According to r2SCAN+rVV10, neutral antisite titanium on the tellurium sublattice (next to 2 Ti and 1 Zr) in ZrTi2SnTe8 [P2/m] (24-atom supercell, elemental reference states) (remark: doubtful: it includes the strain energy of another functional's geometry) has a formation energy of 1.9 eV.
According to PET-OMat-S (machine-learned potential), neutral antisite sulfur on the molybdenum sublattice in TaMoS4 [P-6m2] (24-atom supercell, elemental reference states) (remark: doubtful: it includes the strain energy of another functional's geometry) has a formation energy of 5.8 eV.
At the DFT-PBE level, a neutral nitrogen vacancy defect (site 2 of 2) in phenacite-type Ge3N4 (supercell size: 28 atoms, chemical potential limit: N-rich) shows a formation energy of 2.4 eV.
At the DFT (LDA) level, a neutral Ni-on-P antisite in NiPO3 [C2/m] (30-atom cell, from the pure elements) (remark: not the ground state; doubtful: it includes the strain energy of another functional's geometry) shows a formation energy of 1.9 eV.